First-principles data

SevenNet-0 (machine-learned potential) run on tetragonal TaRu₅Si₄ in P4/mmm, no. 123, under biaxial strain of +0.75% in the (110) plane (remark: without LO-TO splitting) finished: highest zone-center phonon = 349 cm-1
r2SCAN meta-GGA run on NaLiSn2F6 in R3 (remark: doubtful) finished: elastic Debye temperature = 200.1 K